According to r2SCAN, Al4ZnON4 (P63mc, No. 186) has a formation enthalpy of -1.65 eV/atom.
According to r2SCAN, harmonic, HfSnO4 (Cmmm) has a lowest zone-center optical phonon frequency from r2SCAN (imaginary modes shown as negative) of 121 cm^-1, a r2SCAN frequency of the highest-lying Γ phonon before the LO-TO correction of 778 cm^-1, a lowest cell-doubling phonon frequency (r2SCAN, negative if imaginary) of 65 cm^-1, a phonon ω_min (r2SCAN, negative if imaginary, else 0) of 0 cm^-1, an upper limit of the r2SCAN phonon spectrum of 779 cm^-1 and a ⟨ω_ph⟩ (r2SCAN) of 366 cm^-1.
At the HSE06, intrinsic part, bands filled at 300 K level, TaW2 (Fmmm) shows a HSE06 SHC of -1019 ħ/e S/cm and a HSE06 spin Hall conductivity with spin polarization parallel to the spin current of 267 ħ/e S/cm.
At the r2SCAN level, Au3Pt9Ba4 (R-3m, No. 166) shows a cell volume per atom of 25.2 A^3/atom.
According to r2SCAN+D3, Ge3Se4 (R-3m) has a cell volume per atom of 22.0 A^3/atom.
At the r2SCAN level, a (10-10) slab of Rb2Mo3O12Te (P31c, No. 159) shows a surface formation energy of 0.37 J m⁻².
According to a fit to the RPA's screening (on r2SCAN's bands), GaBe2F7 (R-3, No. 148) has a screening wavenumber of 1.45 Å⁻¹.
At the TASK level, CuLuO2 (P63/mmc, No. 194) shows a calculated direct–fundamental bandgap difference (TASK) of 0.03 eV.
At the r2SCAN+U level, MoIn2LiF6 (Fm-3m, No. 225) shows a cell volume per atom of 14.5 A^3/atom.
At the r2SCAN level, a (201) slab of SnGe2O6 (P42/mnm, No. 136) shows a surface formation energy of 1.07 J m⁻².
According to r2SCAN, Na4F (Cmcm, No. 63) has a cell volume per atom of 29.1 A^3/atom.
At the r2SCAN level, a (0001) slab of TiMgB4 (P6/mmm, No. 191) shows a surface formation energy of 1.95 J m⁻².
At the r2SCAN level, a (11-20) slab of SiBCP (R3m, No. 160) shows an IP of 5.37 eV.
At the r2SCAN+rVV10 level, ScAsS3 (P21/m) shows a cell volume per atom of 21.9 A^3/atom.
At the r2SCAN level, a (110) slab of cubic double perovskite strontium aluminum tantalate shows a surface formation energy of 1.65 J m⁻².
At the r2SCAN level, Cs8Mg3Zn9Te16 (P2) shows a formation enthalpy of -0.96 eV/atom.